Calculated properties

Compound; Symmetry; System; Method; Remark; Result
ZrMoO₄; C2/m; -; r²SCAN+U; -; "rms displacement at 298 K (Zr, a) 0.064 Å; rms displacement at 298 K (Zr, b) 0.083 Å; rms displacement at 298 K (Zr, c) 0.056 Å; rms displacement at 298 K (Mo, a) 0.058 Å; rms displacement at 298 K (Mo, b) 0.057 Å; rms displacement at 298 K (Mo, c) 0.052 Å"
tellurium disulfide; C2; -; r²SCAN and r²SCAN+rVV10; signs depend on the cell's orientation; "ions' part of the Pockels coefficient (r22) -11.3 pm/V; ions' part of the Pockels coefficient (r61) 0.18 pm/V; ions' part of the Pockels coefficient (r12) -1.86 pm/V; ions' part of the Pockels coefficient (r43) -2.35 pm/V; ions' part of the Pockels coefficient (r32) -2.85 pm/V; ions' part of the Pockels coefficient (r63) 2.09 pm/V"
LaAuO3; Pbcm; electrons; HSE06 with spin–orbit coupling; -; "highest power factor over relaxation time (300 K) 11 ×10¹⁰ W/(m K² s); highest power factor over relaxation time (600 K) 19 ×10¹⁰ W/(m K² s); highest power factor over relaxation time (900 K) 29 ×10¹⁰ W/(m K² s)"
CuPdF₄; P2₁/c; -; r²SCAN+rVV10; -; net moment 0.2 μB/atom
Ca₂MgO₃; Immm; positive charge carriers (holes); HSE06 with spin–orbit coupling; -; "Seebeck coefficient at 300 K (doping 1e+18 per cm³) 580 μV/K; Seebeck coefficient at 300 K (doping 1e+19 per cm³) 384 μV/K; Seebeck coefficient at 300 K (doping 1e+20 per cm³) 211 μV/K; Seebeck coefficient at 300 K (doping 1e+21 per cm³) 95 μV/K"
AgAlSnTe₄; I4̄; positive charge carriers (holes); r²SCAN with spin–orbit coupling; The undoped crystal's own electrons and holes change the coefficient by 10 μV/K or more up to 10¹⁹ per cm³ at 900 K, and the second set's often at heavier doping and lower temperature too. Those values hang on the gap, and on giving electrons and holes the same relaxation time. r2SCAN usually makes a gap too narrow. HSE06 gives these bands a gap of 0.96 eV; "Seebeck coefficient at 900 K (doping 1e+18 per cm³) 130 μV/K; Seebeck coefficient at 900 K (doping 1e+19 per cm³) 400 μV/K; Seebeck coefficient at 900 K (doping 1e+20 per cm³) 253 μV/K; Seebeck coefficient at 900 K (doping 1e+21 per cm³) 122 μV/K"
Sr₂SeO₅; I4mm; -; DFT-r2SCAN; -; "refractive indices for light polarised (across c) 1.788; refractive indices for light polarised (along c) 1.714"
K3Na2LiTeO6; Cc; holes; HSE06 with spin–orbit coupling; The holes are so heavy that they may hop rather than move in bands, which the calculation assumes; "Seebeck coefficient at 900 K (doping 1e+18 per cm³) 844 μV/K; Seebeck coefficient at 900 K (doping 1e+19 per cm³) 646 μV/K; Seebeck coefficient at 900 K (doping 1e+20 per cm³) 448 μV/K; Seebeck coefficient at 900 K (doping 1e+21 per cm³) 249 μV/K"
Sm₂Pd₂Cd; P4/mbm; -; DFT-r2SCAN; -; "plasma energy (a) 3.9 eV; plasma energy (c) 3.5 eV"
Ca₅Ga₂As₆; Pbam; -; r²SCAN with spin–orbit coupling; The undoped crystal's own electrons and holes change the coefficient by 10 μV/K or more up to 10¹⁹ per cm³ at 600 K and up to 10²⁰ at 900 K, and the second set's often at heavier doping and lower temperature too. Those values, of which some even have their sign reversed, hang on the gap, and on giving electrons and holes the same relaxation time. r2SCAN usually makes a gap too narrow. HSE06 gives these bands a gap of 0.69 eV; "undoped conductivity over relaxation time (300 K) 0.0027 ×10¹⁸ per Ω m s; undoped conductivity over relaxation time (600 K) 0.26 ×10¹⁸ per Ω m s; undoped conductivity over relaxation time (900 K) 1.4 ×10¹⁸ per Ω m s"
ScH₂Br; R3̄m; at 300 kelvin; r²SCAN+rVV10; -; "frequency below which heat is carried in 100 nm grains (50%) 96 cm-1; frequency below which heat is carried in 100 nm grains (90%) 217 cm-1"
RhSbO₄; P2₁/c; at 300 kelvin; DFT-r2SCAN; -; "median free path (heat carriers) 51 nm; median speed (heat carriers) 3.8 km/s; median lifetime (heat carriers) 14 ps"